compound  symmetry  theory  lowest optical phonon frequency at Γ (imaginary shown as negative) [cm-1]
CdZn4S5  Imm2  DFT (PBEsol)  52.64
Ag2CuInSe4  I-42m  PET-OMAD-S (machine-learned potential)  44.68
Ca4Sb2N  I4/mmm  DFT (PBEsol)  75.17
InAu5Sb2  P21/m  PET-OMAD-S (machine-learned potential)  16.92
Sc2CoSi2  P4/mbm  MACE-MPA-0 (machine-learned potential)  19.32
Ti2NbCN2  I4mm  PET-OMat-S (machine-learned potential)  172.4
Rb2ZnGe  Cmcm  PET-OMAD-S+D3(BJ) (machine-learned potential)  52.00
Cd5S2SeTe2  Cm  MACE-MPA-0 (machine-learned potential)  35.41
BaSr2O3  Immm  MACE-MPA-0+D3(BJ) (machine-learned potential)  81.93
Sr2ScZrO6  P21/c  MACE-MPA-0 (machine-learned potential)  64.87
chalcopyrite InGaSb2  -  PET-MAD-S 1.6+D3(BJ) (machine-learned potential)  48.47
YScGe2  Pmc21  PET-OMAD-S (machine-learned potential)  91.68
Ti4RuAg  P4/mmm  PET-OMAD-S (machine-learned potential)  90.86
Sc2PdGa3  P63/mmc  PET-OMat-S (machine-learned potential)  62.89
Mg5HfAu6  C2/m  MACE-MPA-0 (machine-learned potential)  35.27
In2SeS  P2/m  PET-OMAD-S (machine-learned potential)  34.77